Computed values

Si5GeN8 (Cc) / WC (remark: doubtful: it includes the strain energy of another functional's geometry) / formation enthalpy -0.98 eV/atom